Calculations on interstitial H in C (space group Fd-3m) (charge 0, D3d symmetry) with HSE06 at r2SCAN's lattice yield a mean distance from H to 2 C neighbours (for the defect's H) of 1.131 Å.

Calculations on an isolated pair of neutral Na and Tc atoms (lowest electronic state found, relative to the separate atoms) with scalar-relativistic PBE0 (remark: not checked against measurements) yield an interaction energy (1.1 Å apart) of 55.01 eV, an interaction energy (1.2 Å apart) of 36.68 eV, an interaction energy (1.3 Å apart) of 24.31 eV, an interaction energy (1.4 Å apart) of 15.98 eV, an interaction energy (1.5 Å apart) of 10.71 eV and an interaction energy (1.6 Å apart) of 7.400 eV.

With r2SCAN ΔSCF on r2SCAN+rVV10 geometries, we obtain for an O atom (bonded to H and C; donating an H bond to O) of intact adsorbed acetylacetone (enol) on bare Ge(100), with buckled dimers (p(2×2)) (coverage 0.78 per nm²) a core-level O 1s binding energy (from the vacuum level of the adsorbate-free surface, calibrated to one measured line) of 536.75 eV.

With r2SCAN+rVV10, we obtain for wurtzite AlN with Mg on 8.33% of the cation sites and O on 8.33% of the anion sites (stress-free, one quasi-random Al44Mg4N44O4 cell) (remark: this method missed its lab check) an optical permittivity perpendicular to c of 4.09 and an optical permittivity along c of 4.27.

With rev-vdW-DF2//r2SCAN+rVV10, we obtain for the reaction CF3COOH → C2OF3* + O* + H* (in which further bonds part too) on Mo (110), bare (1.12 nm² of surface per supercell) (remark: r2SCAN+rVV10 missed its lab check on barriers) an activation barrier (from the adsorbed state) of 0.62 eV and a transition-state energy (relative to the separated reactants) of -1.48 eV.

Calculations on Zn on Ga's site next to interstitial H in InGaZnO4 (space group P2/m) (Ga and Zn ordered in rows, charge +1, spin 1/2, about C1 symmetry, nucleus: H with 1 O at 0.97 Å, part of the defect, 3.55 Å from the atom with the most spin) with r2SCAN on HSE06 geometries yield an isotropic ¹H hyperfine coupling a of -0.12 MHz, an axial ¹H hyperfine coupling b (A∥ = a + 2b) of 0.91 MHz and a net spin on the atom (in its Voronoi cell) of 0.000 electrons.

With transition-state theory on rev-vdW-DF2//r2SCAN+rVV10, we obtain for the reaction [C2F3O2]* + Hf(NMe2)4 → NMe2* + [C2F3O2]Hf(NMe2)3 (Hf(NMe2)4 = tetrakis(dimethylamido)hafnium) at a full inhibitor layer of CF3COOH (bound by CF3COOH + NH2* → C2O2F3* + NH3; 3.4 per nm²) on amorphous Si3N4 with 4.3 NH2 and 4.3 NH per nm² (1.16 nm² cell, gas at 10 Pa) (remark: not checked against measurements; an unconfirmed saddle; its edge-sharing tetrahedra may be unusually reactive; one patch of a glass that a learned potential made; the slab has a lower form; with estimated vibrations) a log10 of the rate constant of the reaction from the adsorbed state in s⁻¹ (250 °C) of -17.3.

Calculations on Fe_Sn in rutile tin dioxide (space group P42/mnm, #136) (charge +1, spin 3/2, about D2h symmetry, nucleus: Sn with 6 O at 2.05 to 2.15 Å, 3.72 Å from the atom with the most spin, mean of 4 alike) with DD-PBE0 on HSE06 geometries (remark: the ground state is unsure) yield a net spin on the atom (in its Voronoi cell) of 0.002 electrons.

With r2SCAN with HSE06 band edges, we obtain for Pd_i in zirconia (ZrO2) (space group Pca21, #29) (remark: a lower state may be missing; less sure for a partly filled d or f shell; the host's gap may be too narrow) a transition level above valence band (+2/+1) of 2.49 eV, a transition level below conduction band (+2/+1) of 3.01 eV, a transition level above valence band (+1/0) of 2.82 eV and a transition level below conduction band (+1/0) of 2.68 eV.

With ωB97M-V//ωB97X-D3(BJ), we obtain for the product complex of the gas-phase silylation Ni(CH2CHCH2)Cp + SiH4 → Ni(CH2CHCH2)(SiH3) + CpH (multiplicity = 1) (remark: not checked against measurements) an enthalpy at 298 K relative to the separated reactants of 20.7 kJ/mol.

With RPBE on r2SCAN geometries, we obtain for the intrinsic SF on (111) in rhodium (Rh) (space group Fm-3m, #225) (biaxially stretched by 2% in the plane) (remark: not checked against measurements) a fault energy of 155 mJ/m².

With r2SCAN+rVV10//rev-vdW-DF2, we obtain for Ru(C2H5)* → Ru* + C2H5* on the Ru(10-11) surface (remark: the same calculation in rev-vdW-DF2 missed its lab check; an earlier saddle may be higher) an activation barrier from the adsorbed reactant of 0.55 eV.

With DFT (PBEsol), we obtain for the Ti_Si substitutional defect at the (112) symmetric [1-10]-tilt grain boundary in C11b WSi2 (solute concentration at the boundary of 1 atom/0.82 nm²) (remark: not checked against measurements; the solute relaxes over 1 Å off that site) a segregation energy from a substitutional site in bulk WSi2 (negative if bound) (most stable site) of -1.51 eV.

With r2SCAN meta-GGA, we obtain for V_O in cubic yttrium oxide (charge +2, atom: O with 4 Y at 2.17 to 2.50 Å, 2.9 Å from the defect) a Bader charge of O (ground state) of -1.47 e and a change in the Bader charge of O (from the perfect crystal) of 0.00 e.

Calculations on gaseous AlCl(hfac) (name: chloro(hexafluoroacetylacetonato)aluminium) with ωB97M-V//ωB97X-D3(BJ) (remark: not checked against measurements) yield an adiabatic ionization energy of 7.31 eV.

With rev-vdW-DF2, we obtain for cyclo[CH2CH2CH2CHCH] adsorbed on Sc/Si-terminated ScSi(010) (axes c < a < b) (remark: this method missed its lab check; the program warned about an electronic state) an adsorption energy (negative if bound) of -0.86 eV and a formation energy (against CH4(g) and H2(g)) of 3.95 eV.

With r2SCAN+rVV10 with HSE06 band edges + a hydrogenic model with r2SCAN's band mass, we obtain for interstitial Ta in galena (PbS) (space group Fm-3m) (remark: a lower state may be missing; spin-orbit coupling matters here, and is left out; less sure for a partly filled d or f shell; an unsure finite-size correction; this method missed its lab check) a transition level above valence band (+5/+4) of 0.78 eV and a transition level below conduction band (+5/+4) of 0.03 eV.

Calculations on benzaldehyde adsorbed on amorphous SiO2 surface with an OH density of 4.1 nm⁻² (1.45 nm² of surface per supercell) with HSE06-D3(BJ)//r2SCAN+rVV10 (remark: not checked against measurements; one patch of a glass that a learned potential made; the slab has a lower form) yield a molecular adsorption energy (negative if bound) of -1.42 eV.

With DFT (PBEsol), we obtain for wurtzite ZnO doped with 8.33% Sr on the cation sites (zero stress, single Zn44Sr4O48 SQS, homogeneous polarization switching via the nonpolar h-BN-like phase) (remark: the same calculation in r2SCAN+rVV10 missed its lab check; real films switch at far lower fields) an intrinsic coercive field from the path's steepest slope (forward) of 19.9 MV/cm and an intrinsic coercive field from the path's steepest slope (backward) of 19.5 MV/cm.

Calculations on a-In-Zn-O (In:Zn = 2:1) containing an H_i defect (model 4 (168 atoms/cell), Fermi level at EC, reservoir ½H2) with DD-PBE0 (remark: a learned potential made the glass; not checked against measurements) yield a formation energy at the most stable site (charge +1) of -1.37 eV, a formation energy at the most stable site (charge -1, counting only the hydride at -1) of 0.38 eV and a formation energy at the most stable site (charge -1, as a hydroxyl beside two trapped electrons) of -0.06 eV.

With r2SCAN+rVV10, we obtain for the reaction Nb-O + H2O → Nb-OH + H-O of one molecule with one Nb-O bond in amorphous Nb2O5 (at one 1.91 Å bond picked as typical, with the attacked Nb bonded to 5 O, and the leaving O to 2 Nb at an angle of 151° to the bond, at the transition state) (remark: a learned potential made the glass; other bonds change too; the attacked bond doesn't fully break) a Bader charge of the attacked Nb of 2.70 e, a Bader charge of the leaving O of -1.22 e, a Bader charge of the molecule's O of -1.28 e and a Bader charge of the transferred H of 0.61 e.

Calculations on an adlayer of NiCp on Ni(111) (slab area 0.85 × 10⁻¹⁴ cm² per cell) with r2SCAN+rVV10//rev-vdW-DF2 (remark: not checked against measurements) yield a mean formation energy per adsorbate (1.2 per nm², against Ni(s), CH4(g) and H2(g)) of 5.86 eV, a mean formation energy per adsorbate (2.4 per nm², against Ni(s), CH4(g) and H2(g)) of 5.83 eV, a mean formation energy per adsorbate (3.5 per nm², against Ni(s), CH4(g) and H2(g)) of 5.80 eV and a mean formation energy per adsorbate (4.7 per nm², against Ni(s), CH4(g) and H2(g)) of 6.15 eV.

Calculations on the reaction SiH2Cl2(g) → SiH2Cl* + Cl* (dissociative adsorption; SiH2Cl goes to the N atom and Cl to the Ga atom) at two bonded surface atoms (bare Ga and bare N) on adsorbate-free GaN(11-20) (simulation box cross-sectional area: 1.14 nm2) with r2SCAN+rVV10 yield a change in the cell's outward dipole (with the products adsorbed, from the surface before the step) of -0.08 e Å.

Calculations on wurtzite GaN with Lu on 16.7% of the cation sites (stress-free, one quasi-random Ga40Lu8N48 cell) with r2SCAN+rVV10 yield a mean Bader charge of Ga of 1.65 e, a mean Bader charge of Lu of 1.96 e and a mean Bader charge of N of -1.70 e.

With r2SCAN+rVV10, we obtain for one H2O molecule in hydrogenated a-Si containing 10 atomic percent hydrogen (represented by H12Si108) (most favorable site in one cell, center to nearest glass atom 2.69 Å before insertion, shortest contact after insertion 1.89 Å for H–H, no thermal motion) (remark: a learned potential made the glass; for the intact gas, which may also react with the glass) a harmonic wavenumber of the guest with the glass held still (7th highest mode) of 110 cm-1 and a harmonic wavenumber of the guest with the glass held still (8th highest mode) of 80 cm-1.

Calculations on an O atom (bonded to 2 In, 1 Ga and 1 Zn; 3.07 Å from the defect) at an O vacancy (charge +2; the missing O was bonded to 3 In; nearest metals In at 2.2 Å, In at 2.2 Å, In at 2.7 Å, In at 3.4 Å and In at 3.6 Å) in amorphous In-Ga-Zn oxide (In:Ga:Zn = 3:1:1) with r2SCAN meta-GGA (remark: such values missed their lab check; a learned potential made the glass; includes a lasting rearrangement of the glass) yield a quadrupole coupling C_Q of ¹⁷O of -3.12 MHz and a field-gradient asymmetry η of 0.89.

With ωB97M-V//PBE0-D3(BJ), we obtain for the gas-phase reaction Si(OtBu)4 → Si(OH)(OtBu)3 + Me2C=CH2 (remark: not checked against measurements) a reaction enthalpy at 298 K of 70.5 kJ/mol, a Gibbs energy of reaction at 298 K and 1 bar of 8 kJ/mol, a Gibbs energy of reaction at 500 K and 1 bar of -37 kJ/mol and a Gibbs energy of reaction at 700 K and 1 bar of -82 kJ/mol.

With a mean-field microkinetic model on optB88-vdW//rev-vdW-DF2 (worse than guessing on published processes), we obtain for thermal ALD of RhSi on Si-terminated MnP-type RhSi(011) (axes b < a < c) from Rh(acac)(CO)2, then SiHCl3, then H2 (doses: 10 Pa for 2 s then 100 Pa for 10 s then 100 Pa for 10 s, with 5 s purges, acac: acetylacetonate) (remark: this model missed its lab check; growth from the precursor alone may be false; the precursor already loosens a ligand as it lands; the model has no sink for the precursor's carbon, so any that stays limits growth; some by-products' volatility is assumed; self-limited growth, off the film's composition) a net Rh growth per cycle (400 °C) of 5.8 atoms/nm² and a net Si growth per cycle (400 °C) of 2.5 atoms/nm².

With r2SCAN+rVV10//rev-vdW-DF2, we obtain for the reaction (Cp)* → cyclo[CCHCHCHCH]* + H* on Al/Rh-terminated RhAl(110) (remark: not checked against measurements) a reaction energy (each species adsorbed separately) of 0.47 eV.

With rev-vdW-DF2, we obtain for the reaction O2* → 2 O* on Ir(211) (remark: not checked against measurements) a reaction energy (each species adsorbed separately) of -2.69 eV.

Calculations on the ligand transfer Cl* + Zn(C2H5)2 → C2H5* + ZnCl(C2H5), which hands C2H5 to a top Co atom (originally bonded to 5 Cl) on CoCl2(10-14) (1.49 nm² cell) with RPBE//r2SCAN+rVV10 (remark: r2SCAN+rVV10 missed its lab check on barriers; a lower path may exist; a spin crossing wasn't calculated) yield an activation barrier (from the adsorbed state) of 0.62 eV and a transition-state energy (relative to the separated reactants) of 0.98 eV.

With ωB97X-D3(BJ), we obtain for the reactant complex of the gas-phase ligand exchange SiH3N(CH3)2 + Zn(C2H5)2 → SiH2(CH2CH3)(N(CH3)2) + ZnH(C2H5) (singlet) a Si-H distance (bond that the reaction breaks) of 1.48 Å, a Si-H Mayer bond order (bond that the reaction breaks) of 0.95, a Zn-C distance (bond that the reaction breaks) of 1.98 Å, a Zn-C Mayer bond order (bond that the reaction breaks) of 0.96, a Si-C distance (bond that the reaction forms) of 3.44 Å and a Si-C Mayer bond order (bond that the reaction forms) of 0.03.